DFT results

Task: estimate the r2SCAN-L result for C at the N position (site 3 of 4) in Zr4Ti2NbN7 (space group R-3m) (doped with 14.3% carbon).
Answer: density of states within about 0.4 eV of the Fermi level 0.382 states/eV per atom

Task: estimate the r2SCAN+SOC result for RuPt4Al2 (space group I4mm).
Answer: density of states within about 0.4 eV of the Fermi level 0.743 states/eV per atom

Task: estimate the HSEsol result for TaNb4Si3 (101) (space group I4/mcm) (slab thickness = 9.0 Å).
Answer: work function 4.03 eV

Q: What does M06-SX give for a neutral S vacancy (site 4 of 4) in MgCd5S4Te2 (space group P3m1) (36-atom cell)?
A: The theoretical widest gap near the Fermi level is 1.177 eV and the theoretical gap between filled and empty levels is 1.177 eV.

Q: What does DFT (r2SCAN) give for Al4HfZr2C6 (space group R-3m)?
A: The lattice constant a is 3.331 Å and the lattice constant c is 49.04 Å.

Task: estimate the hybrid DFT (HSE06) result for the neutral Cu interstitial in LaPbSbO6 (space group P312) (27-atom host supercell, chemical potentials taken from the elemental phases) (remark: doubtful: it includes the strain energy of another functional's geometry).
Answer: defect formation energy 1.98 eV

Q: What does DFT (r2SCAN) give for a neutral Cu vacancy (site 1 of 4) in Au5Cu7 (space group C2/m) (cell size N_atoms = 36)?
A: The mean outward shift of the defect site's first shell of neighbours is -0.032 Å and the largest shift of a host atom is 0.154 Å.

Q: What does MACE-MPA-0+D3(BJ) (machine-learned potential) give for ordered InTe0.5Se0.5 (space group P-3m1)?
A: The energy of formation is -0.37 eV per atom.